formula; space group; method; result
PuPtGeH; P-6m2, #187; r2SCAN meta-GGA; absolute local spin moment on Pu including SOC 4.32 μ_B
Na3Mn2PaTe6; C2/m, #12; r²SCAN+rVV10; absolute local spin moment on Mn including SOC 4.45 μ_B
Sc2TiSnC; P4/mmm; r2SCAN meta-GGA; absolute local spin moment on Ti including SOC 0.55 μ_B
K3Ce2PuTe6; C2/m, #12; r²SCAN+rVV10; "absolute local spin moment on Ce including SOC 1.04 μ_B; absolute local spin moment on Pu including SOC 4.79 μ_B; net spin magnetisation including spin-orbit coupling 6.85 μB per formula unit"
Ta5VW4; P4/mmm, #123; r2SCAN meta-GGA; absolute local spin moment on V including SOC 1.51 μ_B
Rb2UI4F2; C2/m, #12; r²SCAN+U; "absolute local spin moment on U including SOC 1.48 μ_B; net spin magnetisation including spin-orbit coupling 1.91 μB per formula unit"
Co5(TeO3)4Cl2; C2/c, #15; r²SCAN+U+rVV10; absolute local spin moment on Co including SOC 2.57 μ_B
NaLiUS3; P21/m; r2SCAN meta-GGA; absolute local spin moment on U including SOC 1.71 μ_B
Ti4CrSb2; I4/mcm, #140; r2SCAN meta-GGA; "absolute local spin moment on Ti including SOC 0.20 μ_B; absolute local spin moment on Cr including SOC 0.77 μ_B; net spin magnetisation including spin-orbit coupling 0.28 μB per formula unit"
TlCuRuCl6; P2_1, #4; r²SCAN+rVV10; "absolute local spin moment on Cu including SOC 0.47 μ_B; absolute local spin moment on Ru including SOC 0.82 μ_B; net spin magnetisation including spin-orbit coupling 1.99 μB per formula unit"
RbMnSnBr5; C2/c, #15; r²SCAN+U+rVV10; absolute local spin moment on Mn including SOC 4.42 μ_B
YbUO4; R-3m; r²SCAN+U; "absolute local spin moment on Yb including SOC 0.70 μ_B; absolute local spin moment on U including SOC 0.70 μ_B"
Ca2PuRuO6; P2_1/c, #14; r²SCAN+U; "absolute local spin moment on Pu including SOC 3.31 μ_B; absolute local spin moment on Ru including SOC 1.11 μ_B; net spin magnetisation including spin-orbit coupling 1.86 μB per formula unit"
Rb2Pu3O8(TeO3)2; P-1, #2; r2SCAN meta-GGA; "absolute local spin moment on Pu including SOC 1.52 μ_B; net spin magnetisation including spin-orbit coupling 1.88 μB per formula unit"
Pa6BCl15; Im-3m, #229; r²SCAN+rVV10; absolute local spin moment on Pa including SOC 0.75 μ_B
Cs2PtAs; Amm2; r²SCAN+rVV10; absolute local spin moment on Pt including SOC 0.20 μ_B